First-principles data

orthorhombic Ca3Mg9Rh2 (space group #71) / r2SCAN / average Bader charge of Ca 1.26 e / average Bader charge of Mg 0.58 e / average Bader charge of Rh -4.51 e
Li3Mg2WO6 (space group C2/m) / r2SCAN+U / average Bader charge of Li 0.91 e / average Bader charge of Mg 1.75 e / average Bader charge of W 2.80 e / average Bader charge of O -1.50 e
Ca9Sn3N2 (space group P-3m1) / r2SCAN / fractional change in magnetic moment per fractional change in volume -0.15 / bulk modulus (K) 44.0 GPa
orthorhombic Ba4MgGe2N6 (space group #70) / r2SCAN / average Bader charge of Ba 1.42 e / average Bader charge of Mg 1.66 e / average Bader charge of Ge 1.82 e / average Bader charge of N -1.83 e
monoclinic SrPuCl4 (space group #15) / r2SCAN+U / magnetic moment 1.00 μ_B/atom
TaNb2Si2 (space group P4/mbm) / r2SCAN / Drude plasma energy ħΩ_p 4.08 eV / rms electron group velocity at EF 4.09 ×10⁵ m/s / resistivity–mean free path product (ρλ) 13.4 ×10⁻¹⁶ Ω m² / ωp,min 3.26 eV / maximum plasma energy ħω_p 4.43 eV / ρλ product along the best axis 12.1 ×10⁻¹⁶ Ω m²
monoclinic RbKTlCl3 (space group #11) / r2SCAN+rVV10 / number of electrons in occupied 6p states per Tl atom 0.8 / number of electrons in occupied 3p states per Cl atom 5.7 / band center ε_3p − E_VBM of occupied Cl states -1.43 eV
rhombohedral K2Ba(CO3)2 (space group #166) / r2SCAN shifted to the HSE06 gap / direct-transition absorption onset at α = 1 × 10⁴ cm⁻¹ 6.58 eV / calculated excess of the optical onset over the energy gap 1.54 eV / direct-transition absorption onset at α = 10 × 10⁴ cm⁻¹ 7.77 eV / direct optical absorption coefficient α at λ = 589 nm 0.00 per μm / photovoltaic efficiency limit of a 0.5 μm film from direct optical transitions 0.0 %
rhombohedral PbCo2SbO6 (space group #146) / HSE06 / size of the largest magnetic moment inside any cobalt atomic sphere 2.58 μ_B
triclinic C10H10N2NaO4ReS2 (space group #2) / r2SCAN+rVV10 / B/G 2.15 / longitudinal wave velocity 3.32 km/s / vt 1.78 km/s / average elastic wave velocity vm 1.99 km/s / Debye temperature θD 269 K / theoretical minimum κL 0.79 W m-1 K-1
orthorhombic Ra3SrSe4 (space group #65) / r2SCAN+rVV10 / nearest-neighbour bond length d(Sr–Se) 3.24 angstrom / nearest-neighbour bond length d(Ra–Se) 3.34 angstrom
monoclinic Y6Ir2Te3Se (space group #12) / r2SCAN+rVV10 / number of electrons in occupied 4d states per Y atom 2.0 / normalized first moment of the occupied Y 4d projected density of states about EF -3.01 eV / number of electrons in occupied 5d states per Ir atom 8.2 / normalized first moment of the occupied Ir 5d projected density of states about EF -2.66 eV / number of electrons in occupied 5s states per Te atom 1.7 / normalized first moment of the occupied Te 5s projected density of states about EF -11.96 eV
monoclinic CaNiF5 (space group #15) / r2SCAN+U / c-axis hole effective mass 1.2 m₀ / mh* along b 4.0 m₀
monoclinic K3Bi2(PO4)3 (space group #15) / r2SCAN / E(VB) − E(VB−1) 0.00 eV
B2 YCd (space group #221) / r2SCAN / average Bader charge of Y 1.51 e / average Bader charge of Cd -1.51 e
tetragonal Ca2TiPt3Ge4 (space group #115) / r2SCAN / real part of the dielectric function at 633 nm -1.8 / imaginary part of the dielectric function at 633 nm 22